Computed values

Crystal	Case	Functional	Remark	Result
a-In–Ga–Zn–O with cation ratio In:Ga:Zn = 5:1:6	O vacancy (charge +1; the missing O was bonded to 1 In and 3 Zn; nearest metals Zn at 1.8 Å, In at 2.0 Å, Zn at 2.5 Å, Zn at 2.8 Å and Zn at 3.7 Å)	r²SCAN	not checked against measurements; a learned potential made the glass; it may ionize in a larger cell; this form is never the stable one in HSE06	square root of the second central moment of the full EPR spectrum due to In, Ga and H hyperfine interactions 273.2 mT; rms EPR linewidth ΔB_rms (whole pattern, In, Ga and H hyperfine structure, top-contributing nucleus left out) 11.2 mT; spin-density participation ratio normalised to a cell of about 160 atoms 0.048
gas-phase electron-impact dissociative ionization MoF + e⁻ → Mo⁺ + F + 2e⁻	-	CCSD(T)//ωB97X-D3(BJ)	not checked against measurements	Eth (thermochemical, 0 K) 11.85 eV